DFT results

compound	theory	mean atomic volume [Å3/atom]
CrB-type scandium monosilicide	r²SCAN	18.1